When a LaTi$_{2}$Ga$_{4}$(100) slab (I4/mmm) (3.4 Å film) is calculated with HISS (remark: doubtful: it includes the strain energy of another functional's geometry), the surface energy is 1.7 J/m2.
When a (11-20)-oriented film of RbMgCrBr$_{6}$ (about 10 Å thick, with I for the outermost Br) is calculated with WC, the largest spin moment on one atom is 2.876 μB.
We ran r2SCAN on a NaAlSe$_{2}$(100) slab (I4/mcm) (11.3 Å film) and found that its electron affinity is 3.4 eV.
When arsenic replacing tellurium (site 1 of 6) in TiMo$_{3}$S$_{2}$Te$_{6}$ (P3m1) (1 in 24) is calculated with r2SCAN, the density of states within about 0.4 eV of the Fermi level is 0.259 states/eV per atom.